PET-OMat-S (machine-learned potential) gives Fe2Mn3Pt (space group No. 164) (-3.6% isotropic strain within the (0001) plane) an atomic volume of 12.0 Å3/atom.